DFT results

compound & symmetry & case & functional & remark & result \\
\hline
IrLa6Te2 & P31m, no. 157 & Se on the Te site (SeTe), 1/6 substitution & r2SCAN+SOC & - & density of states within about 0.4 eV of the Fermi energy 0.977 states/eV per atom \\
GaIn7Te4Se4 & Pm, no. 6 & - & DFT (LDA) & - & calculated E_gap (HOMO-LUMO) 0.056 eV \\
Si2CGe(100) surface & C2, no. 5 & 12.0-Å-thick slab & DFT (LDA) & - & EA 4.8 eV \\
LaNi4Zn2 & I4/mmm & neutral La-on-Zn antisite, 28-atom cell & BEEF-vdW & - & density of states within about 0.4 eV of the Fermi energy 0.758 states/eV per atom \\
Ta5As2P3 & P-6m2, no. 187 & Al on the As site (AlAs), 1/6 substitution & MGGAC & - & density of states within about 0.4 eV of the Fermi energy 0.288 states/eV per atom \\
GaAl3Cu2Pt8La2 & Pm, no. 6 & - & PET-OMat-S (machine-learned potential) & - & transverse acoustic velocity vT in polycrystalline form 1.768 km/s; θD^el 227.6 K \\
Zn2AuMg3(110) surface & P4/mmm, no. 123 & 7.0-Å-thick slab & WC & doubtful: the cells may differ in a second way, such as a distortion that only some of them made, so their differences needn't come from the stated change & vacuum work function 4.2 eV \\
Cu6Sr2As5 & I4/mmm, no. 139 & - & HSEsol & - & density of states within about 0.4 eV of the Fermi energy 0.191 states/eV per atom \\